Q: What does DFT (PBEsol) give for a neutral N vacancy (V_N) (next to 3 Hf and 3 Y) in Y₂HfN₃ (space group P-3m1) (24-atom cell, from the pure elements)?
A: The defect formation enthalpy ΔHf is 4.14 eV.

Task: estimate the DFT (PBEsol) result for a neutral Ga vacancy (V_Ga) (site 3 of 3) in MnCo₃Ga₂ (space group P-3m1) (36-atom cell, from the pure elements).
Answer: defect formation enthalpy ΔHf 3.13 eV

Task: estimate the hybrid DFT (HSE06) result for Ta on the W site (Ta_W) in WZnAl₂ (space group I-4m2) (1 in 9).
Answer: substitution energy E_sub -0.22 eV

Q: What does r2SCAN-L give for Y₃AuZn₂ (space group P4/mmm) (remark: doubtful: it includes the strain energy of another functional's geometry)?
A: The E_f is -0.54 eV per atom.